CdZn2S3 (P31m), (10-10) surface, 11.7 Å film
functional: SG4
IP: 5.8 eV

AgPdZrMg (F-43m), (110) face, 4.6 Å slab
functional: DFT (LDA)
remark: doubtful: it includes the strain energy of another functional's geometry
surface energy per unit area: 1.5 J/m2

iron tetranitride (FeN4) (P-1), (110) face, 3.6 Å slab
functional: hybrid DFT (HSE06)
IP: 5.2 eV

HfBaP2 (R-3m), neutral vacancy on the Ba sublattice (V_Ba), cell size N_atoms = 28
functional: r²SCAN-L
density of states within about 0.4 eV of the Fermi energy: 0.334 states/eV per atom

RuV3 (Cmcm), (001) face, 10.4 Å slab
functional: PET-MAD-S 1.6 (machine-learned potential)
surface energy per unit area: 2.9 J/m2

BaNa4As2 (R-3m), (10-11) face, 12.8 Å slab
functional: HSEsol
computed direct band gap: 0.462 eV

Y2Al (Pnma), (001) surface, 9.4 Å film
functional: mBEEF
E_vac − EF: 3.5 eV

Li2NbO3 (C2/m)
functional: SevenNet-0 (machine-learned potential)
K0: 84 GPa

La3P2S (P-3m1)
functional: r²SCAN+SOC
volume: 27 Å³ per atom

Ru12Al2Ga (I4/m)
functional: PET-OMat-S (machine-learned potential)
K0: 247 GPa

PdPtHfMg (F-43m), (110) face, 11.4 Å slab
functional: HISS
remark: doubtful: it includes the strain energy of another functional's geometry
surface energy per unit area: 1.5 J/m2

GaZn8Ag2 (C2/m)
functional: r²SCAN+D3(BJ)-ATM
volume: 15 Å³ per atom

NbPo2H (R3m), two-dimensional structure, 1L nanosheet
functional: MS-B86bl
IP: 4.2 eV

HfPt2Au (P4/mmm), (110) surface, 12.2 Å film
functional: DFT (LDA)
density of states within about 0.2 eV of the Fermi energy: 0.357 states/eV per atom

R-niobium(V) oxide, (010) face, 3.8 Å slab
functional: DFT-PBEsol
IP: 6.7 eV
measured: Nb2O5 (phase not stated): ionisation energy = 7.79 eV

V3Mo2Ru (Cmmm), (010) surface, 12.8 Å film
functional: SG4
density of states within about 0.2 eV of the Fermi energy: 0.794 states/eV per atom

Na2LiSc6Nb3N12 (Fmm2)
functional: DFT (r2SCAN)
volume: 11 Å³ per atom

Ga2ZnPt2 (P-3m1)
functional: DFT-PBEsol
enthalpy of formation: -0.6 eV/atom

ordered In0.5Ga0.5P (R-3m), (11-20) face, 8.0 Å slab
functional: hybrid DFT (HSE06)
surface energy per unit area: 0.7 J/m2

ZnRu2W (Fm-3m)
functional: r²SCAN-L
remark: doubtful: it includes the strain energy of another functional's geometry
enthalpy of formation: -0.1 eV/atom

CaAu7 (Fm-3m), neutral Ca vacancy, 32-atom cell
functional: PBEsol+SOC
density of states within about 0.4 eV of the Fermi energy: 0.367 states/eV per atom

Pd2IrTe6 (P-31m), (10-10) face, 6.2 Å slab
functional: DFT (LDA)
E_vac − EF: 5.3 eV

GaInS3 (Cmc21), two-dimensional structure, 1L nanosheet
functional: rev-vdW-DF2
IP: 6.9 eV

InCu2ScO4 (C2/m), Ag-on-Cu substitution (Ag_Cu) (site 2 of 3), substituted fraction x = 1/8
functional: DFT (r2SCAN)
substitution energy: 0.6 eV